First-principles data

With GW (G0W0 from r2SCAN), we obtain for Al2Cu2TeSe3 (space group C2, No. 5) a quasiparticle weight at valence top of 0.73 and a quasiparticle weight at conduction bottom of 0.80.